crystal & space group & method & formation energy per atom [eV/atom] \\
\hline
sodium copper iridium bromide NaCuIrBr$_{6}$ & P$\bar{3}$1c & r2SCAN+rVV10 & -0.65 \\